formula; symmetry; case; functional; remark; result
LaCu2BiO2S2; Cmm2; -; r2SCAN; -; median energy of optical transitions 5.492 eV
ordered Ga0.4Al0.6P; Cm; -0.75% strain applied along the [100] axis; N12; -; median energy of optical transitions 4.785 eV
MgGa2SnN4; Pmm2; -; r2SCANh; -; median energy of optical transitions 7.698 eV
PbSrNBr; R3m; -; r2SCAN+rVV10; -; median energy of optical transitions 5.189 eV
thortveitite-type Sc2Ge2O7; C2/m; at 9 GPa; PBEsol; -; median energy of optical transitions 8.899 eV
B8N2AsP3Sb2; C2; -; PBEsol; -; median energy of optical transitions 5.099 eV
CuBSSe; Cc; +1.6% biaxial strain in the (100) plane; r2SCAN; -; "median energy of optical transitions 5.384 eV; elastic strain energy 5.378 meV atom⁻¹; mean in-plane stress (negative in compression) 3.519 GPa"
Sc2VAsO8; I-4; -; r2SCAN; -; median energy of optical transitions 7.219 eV
orthorhombic CaZrO3; -; -0.8% strain applied along the [010] axis; r2SCAN; -; "median energy of optical transitions 8.789 eV; elastic strain energy 0.759 meV atom⁻¹; σ (uniaxial, tension positive) -2.092 GPa"
CdTiO3; Pnma; +1.6% uniaxial strain along [001], other dimensions held; r2SCAN; -; "median energy of optical transitions 5.412 eV; elastic strain energy 2.733 meV atom⁻¹; σ (uniaxial, tension positive) 5.341 GPa"
Zn4SnGeO8; C2/m; -; r2SCAN; -; median energy of optical transitions 9.739 eV
HgPbS; P3m1; -; HSE06+BSE; -; median energy of optical transitions 2.773 eV
SnGaF5; C2/c; -; r2SCAN; -; median energy of optical transitions 8.300 eV
Li2Ge2Se3; C2/m; -; LDA; -; median energy of optical transitions 2.675 eV
Mg2PN3; Cmce; -; r2SCAN; -; median energy of optical transitions 9.475 eV
SrSbAsO6; P-31c; -; HSEsol; -; median energy of optical transitions 11.86 eV
SbN9; R-3; -; rev-vdW-DF2; -; median energy of optical transitions 5.141 eV
Ag3P11; Cm; under biaxial strain of +1% in the (100) plane; PBEsol; -; "median energy of optical transitions 3.537 eV; elastic strain energy 1.429 meV atom⁻¹; mean in-plane stress (negative in compression) 1.201 GPa"
LaAlPAs; Cm; -; PBEsol; -; median energy of optical transitions 2.798 eV
Cd2GeO4; I4/mmm; at the lattice parameters of Pb2GeO4; LAK; -; median energy of optical transitions 5.534 eV
CsPbI3; Cmcm; +1.6% biaxial strain in the (001) plane; mTASK; -; median energy of optical transitions 6.321 eV
Sr2CrTaO6; P4/mbm; -; GW (G0W0 from r2SCAN); not the ground state; median energy of optical transitions 9.024 eV
Bi2Se3; P21/m; -; r2SCAN+D4; -; median energy of optical transitions 3.052 eV
cubic PbZrO3; -; -; r2SCAN; -; median energy of optical transitions 6.360 eV
K2LiAlH6; Fm-3m; -; HSE06+BSE; -; median energy of optical transitions 5.314 eV
YLuN2; P-3m1; at 16 GPa; MS1; -; median energy of optical transitions 2.831 eV
ordered ZnSe0.125Te0.875; Pmm2; shear strain of +3.6% between the [100] and [001] directions; r2SCAN; -; "median energy of optical transitions 4.940 eV; elastic strain energy 3.741 meV atom⁻¹; shearing stress (τ) 1.212 GPa"
GeHfO3; Pm-3m; -; PBEsol; doubtful: two programs disagree under PBEsol; median energy of optical transitions 4.369 eV
LaAlTiO5; C2/c; -; r2SCAN; -; median energy of optical transitions 8.604 eV
SiO2; P6_322; -1.6% strain applied along the [11-20] axis; PBEsol; -; median energy of optical transitions 12.85 eV
NaScW2O8; P-3m1; at the lattice parameters of NaAlW2O8; PBEsol; -; median energy of optical transitions 7.583 eV
ordered Sr0.25Ca0.75Po; Pm-3m; under biaxial strain of +1.5% in the (110) plane; LDA; -; median energy of optical transitions 3.982 eV